We ran r2SCAN+U+rVV10 shifted to the HSE06 gap on CrV2Cl6 [P-1] and found that its threshold energy for direct absorption of 1 per micrometer is 3.23 eV, its computed offset of the absorption onset above the band gap is 0.06 eV, its threshold energy for direct absorption of 10 per micrometer is 5.87 eV, its α at 589 nm (direct transitions only) is 0.00 per μm and its limiting efficiency of a 0.5-micrometre-thick solar cell based on the direct absorption spectrum is 1.9 %.
We ran r2SCAN+rVV10 shifted to the HSE06 gap on CdPtCl6 [P-31c] and found that its threshold energy for direct absorption of 1 per micrometer is 3.47 eV, its computed offset of the absorption onset above the band gap is 0.09 eV, its threshold energy for direct absorption of 10 per micrometer is 3.66 eV, its α at 589 nm (direct transitions only) is 0.00 per μm and its limiting efficiency of a 0.5-micrometre-thick solar cell based on the direct absorption spectrum is 1.4 %.
When C9H14ClNO4S2 [P-1] is calculated with r2SCAN+rVV10 shifted to the HSE06 gap, the threshold energy for direct absorption of 1 per micrometer is 4.95 eV, the computed offset of the absorption onset above the band gap is 0.18 eV, the threshold energy for direct absorption of 10 per micrometer is 5.19 eV, the α at 589 nm (direct transitions only) is 0.00 per μm and the limiting efficiency of a 0.5-micrometre-thick solar cell based on the direct absorption spectrum is 0.0 %.
When K3Np(PO4)2 [P21/m] is calculated with r2SCAN shifted to the HSE06 gap, the threshold energy for direct absorption of 1 per micrometer is 4.14 eV, the computed offset of the absorption onset above the band gap is 0.22 eV, the threshold energy for direct absorption of 10 per micrometer is 5.78 eV, the α at 589 nm (direct transitions only) is 0.00 per μm and the limiting efficiency of a 0.5-micrometre-thick solar cell based on the direct absorption spectrum is 0.0 %.
We ran r2SCAN shifted to the HSE06 gap on Zn2InAsO6 [C2/c] and found that its threshold energy for direct absorption of 1 per micrometer is 3.41 eV, its computed offset of the absorption onset above the band gap is 0.18 eV, its threshold energy for direct absorption of 10 per micrometer is 4.35 eV, its α at 589 nm (direct transitions only) is 0.00 per μm and its limiting efficiency of a 0.5-micrometre-thick solar cell based on the direct absorption spectrum is 1.6 %.
When LiY3SiS7 [P63] is calculated with r2SCAN shifted to the HSE06 gap, the threshold energy for direct absorption of 1 per micrometer is 3.51 eV, the computed offset of the absorption onset above the band gap is 0.26 eV, the threshold energy for direct absorption of 10 per micrometer is 3.87 eV, the α at 589 nm (direct transitions only) is 0.00 per μm and the limiting efficiency of a 0.5-micrometre-thick solar cell based on the direct absorption spectrum is 1.2 %.
When C16H16N2O5S [P21] is calculated with r2SCAN+rVV10 shifted to the HSE06 gap, the threshold energy for direct absorption of 1 per micrometer is 4.25 eV, the computed offset of the absorption onset above the band gap is 0.30 eV, the threshold energy for direct absorption of 10 per micrometer is 4.27 eV, the α at 589 nm (direct transitions only) is 0.00 per μm and the limiting efficiency of a 0.5-micrometre-thick solar cell based on the direct absorption spectrum is 0.0 %.
We ran r2SCAN shifted to the HSE06 gap on Na3SiO3(OH)·H2O [P21/c] and found that its threshold energy for direct absorption of 1 per micrometer is 6.48 eV, its computed offset of the absorption onset above the band gap is 0.72 eV, its threshold energy for direct absorption of 10 per micrometer is 7.18 eV, its α at 589 nm (direct transitions only) is 0.00 per μm and its limiting efficiency of a 0.5-micrometre-thick solar cell based on the direct absorption spectrum is 0.0 %.
When NaAgReCl6 [P-31c] is calculated with r2SCAN+rVV10 shifted to the HSE06 gap, the threshold energy for direct absorption of 1 per micrometer is 2.86 eV, the computed offset of the absorption onset above the band gap is 0.11 eV, the threshold energy for direct absorption of 10 per micrometer is 3.19 eV, the α at 589 nm (direct transitions only) is 0.00 per μm and the limiting efficiency of a 0.5-micrometre-thick solar cell based on the direct absorption spectrum is 6.2 %.
When CmOCl [P4/nmm] is calculated with r2SCAN shifted to the HSE06 gap, the threshold energy for direct absorption of 1 per micrometer is 5.72 eV, the computed offset of the absorption onset above the band gap is 0.39 eV, the threshold energy for direct absorption of 10 per micrometer is 6.07 eV, the α at 589 nm (direct transitions only) is 0.00 per μm and the limiting efficiency of a 0.5-micrometre-thick solar cell based on the direct absorption spectrum is 0.0 %.
When rhombohedral iron(III) fluoride [R-3c] is calculated with r2SCAN+U shifted to the HSE06 gap, the threshold energy for direct absorption of 1 per micrometer is 5.45 eV, the computed offset of the absorption onset above the band gap is 0.00 eV, the threshold energy for direct absorption of 10 per micrometer is 5.50 eV, the α at 589 nm (direct transitions only) is 0.00 per μm and the limiting efficiency of a 0.5-micrometre-thick solar cell based on the direct absorption spectrum is 0.0 %.
We ran r2SCAN shifted to the HSE06 gap on Tl3BiF6 [C2/m] and found that its threshold energy for direct absorption of 1 per micrometer is 4.50 eV, its computed offset of the absorption onset above the band gap is 0.67 eV, its threshold energy for direct absorption of 10 per micrometer is 4.86 eV, its α at 589 nm (direct transitions only) is 0.00 per μm and its limiting efficiency of a 0.5-micrometre-thick solar cell based on the direct absorption spectrum is 0.0 %.
We ran r2SCAN+rVV10 shifted to the HSE06 gap on Na5At4Cl [I4/mmm] and found that its threshold energy for direct absorption of 1 per micrometer is 3.58 eV, its computed offset of the absorption onset above the band gap is 0.03 eV, its threshold energy for direct absorption of 10 per micrometer is 4.70 eV, its α at 589 nm (direct transitions only) is 0.00 per μm and its limiting efficiency of a 0.5-micrometre-thick solar cell based on the direct absorption spectrum is 0.9 %.
When RbBe2ScCl8 [R-3] is calculated with r2SCAN+rVV10 shifted to the HSE06 gap, the threshold energy for direct absorption of 1 per micrometer is 4.45 eV, the computed offset of the absorption onset above the band gap is 0.04 eV, the threshold energy for direct absorption of 10 per micrometer is 5.24 eV, the α at 589 nm (direct transitions only) is 0.00 per μm and the limiting efficiency of a 0.5-micrometre-thick solar cell based on the direct absorption spectrum is 0.0 %.
We ran r2SCAN shifted to the HSE06 gap on indium vanadate [C2/m] and found that its threshold energy for direct absorption of 1 per micrometer is 3.64 eV, its computed offset of the absorption onset above the band gap is 0.22 eV, its threshold energy for direct absorption of 10 per micrometer is 3.75 eV, its α at 589 nm (direct transitions only) is 0.00 per μm and its limiting efficiency of a 0.5-micrometre-thick solar cell based on the direct absorption spectrum is 0.7 %.
We ran r2SCAN shifted to the HSE06 gap on Y2Si2O7 [P21/m] and found that its threshold energy for direct absorption of 1 per micrometer is 7.65 eV, its computed offset of the absorption onset above the band gap is 0.57 eV, its threshold energy for direct absorption of 10 per micrometer is 7.95 eV, its α at 589 nm (direct transitions only) is 0.00 per μm and its limiting efficiency of a 0.5-micrometre-thick solar cell based on the direct absorption spectrum is 0.0 %.